According to HSE06, monoclinic Ag₃F₇In [#8] has a theoretical smallest direct band-gap energy E_g,dir of 0.56 eV.

According to HSE06, SrV10O15 [Cmce] has a theoretical smallest direct band-gap energy E_g,dir of 1.84 eV.

At the HSE06 level, tetragonal AlBiPt₂Zr₂ [#122] shows a theoretical smallest direct band-gap energy E_g,dir of 1.29 eV, a theoretical band gap including spin-orbit coupling of 1.15 eV and a theoretical direct band gap with SOC of 1.15 eV.

According to HSE06, tetragonal NpO₄Pa [#123] has a theoretical smallest direct band-gap energy E_g,dir of 0.52 eV.

At the HSE06 level, rhombohedral Cl₈Co₂RbRh [#148] shows a theoretical smallest direct band-gap energy E_g,dir of 3.01 eV.

Experimentally, BaAl2S4 (cubic, Pa-3) has a band gap of 4.1 eV. According to HSE06, tetragonal barium thioaluminate (BaAl₂S₄) [#97] has a theoretical smallest direct band-gap energy E_g,dir of 4.94 eV and a theoretical band gap including spin-orbit coupling of 4.93 eV.

According to HSE06, monoclinic C₁₇H₂₀ClN [#4] has a theoretical smallest direct band-gap energy E_g,dir of 4.78 eV and a theoretical band gap including spin-orbit coupling of 4.78 eV.

In experiments on AlSb (F-43m), the smallest direct gap is 2.3 eV (300 K) and the band gap is 1.6 eV (sphalerite, 298 K). According to HSE06, cubic aluminum antimonide has a theoretical smallest direct band-gap energy E_g,dir of 2.32 eV, a theoretical band gap including spin-orbit coupling of 1.54 eV and a theoretical direct band gap with SOC of 2.09 eV.

At the HSE06 level, rhombohedral CrO₁₂Rb₂U₃ [#166] shows a theoretical smallest direct band-gap energy E_g,dir of 2.17 eV and a theoretical band gap including spin-orbit coupling of 1.99 eV.

According to HSE06, orthorhombic BaNiS₂ [#63] has a theoretical smallest direct band-gap energy E_g,dir of 1.66 eV, a theoretical band gap including spin-orbit coupling of 1.65 eV and a theoretical direct band gap with SOC of 1.65 eV.

According to r2SCAN+rVV10, monoclinic Ba₂S₉U₃ [#15] has a theoretical smallest direct band-gap energy E_g,dir of 0.21 eV and a theoretical band gap including spin-orbit coupling of 0.15 eV.

According to HSE06, monoclinic BaCs₂O₇P₂ [#14] has a theoretical smallest direct band-gap energy E_g,dir of 6.47 eV and a theoretical band gap including spin-orbit coupling of 6.47 eV.

According to HSE06, Na4(AsO4)(OH) [Pnma] has a theoretical smallest direct band-gap energy E_g,dir of 5.51 eV and a theoretical band gap including spin-orbit coupling of 5.49 eV.

According to HSE06, trigonal zinc perrhenate (ZnRe₂O₈) [#164] has a theoretical smallest direct band-gap energy E_g,dir of 5.65 eV, a theoretical band gap including spin-orbit coupling of 5.55 eV and a theoretical direct band gap with SOC of 5.62 eV.

At the HSE06 level, orthorhombic MoO₆Sr₂V [#67] shows a theoretical smallest direct band-gap energy E_g,dir of 0.91 eV.

According to HSE06, cubic AlNaO₄Si [#198] has a theoretical smallest direct band-gap energy E_g,dir of 6.36 eV and a theoretical band gap including spin-orbit coupling of 6.31 eV.

At the HSE06 level, SrTcH9 [P63/mmc] shows a theoretical smallest direct band-gap energy E_g,dir of 4.29 eV and a theoretical band gap including spin-orbit coupling of 4.21 eV.

At the r2SCAN+rVV10 level, C8H24N2O4S [P42/nmc] shows a theoretical smallest direct band-gap energy E_g,dir of 4.57 eV.

According to HSE06, triclinic CaBr₂·4H₂O [#2] has a theoretical smallest direct band-gap energy E_g,dir of 5.79 eV and a theoretical band gap including spin-orbit coupling of 5.72 eV.

According to HSE06, monoclinic O₈PtS₂Sr [#12] has a theoretical smallest direct band-gap energy E_g,dir of 3.83 eV, a theoretical band gap including spin-orbit coupling of 3.76 eV and a theoretical direct band gap with SOC of 3.76 eV.

At the HSE06 level, inverse spinel NiFe2O4 [Imma] shows a theoretical smallest direct band-gap energy E_g,dir of 3.11 eV.

At the HSE06 level, monoclinic Cl₂Gd₂O₇Ta₂ [#12] shows a theoretical smallest direct band-gap energy E_g,dir of 4.70 eV and a theoretical band gap including spin-orbit coupling of 4.60 eV.

According to HSE06, BaRuO4Cl [P-1] has a theoretical smallest direct band-gap energy E_g,dir of 1.62 eV.

According to HSE06, rhombohedral BrHITm [#160] (remark: 4f levels left out) has a theoretical smallest direct band-gap energy E_g,dir of 4.30 eV, a theoretical band gap including spin-orbit coupling of 3.84 eV and a theoretical direct band gap with SOC of 4.02 eV.